Computed values

Q: What does r²SCAN give for Bi9Sc6Ga8IrO36 (space group P2)?
A: The ρ is 6.60 g/cc, the decomposition energy (negative if stable) is 60 meV/atom and the cohesive energy (E_coh) is 5.08 eV per atom.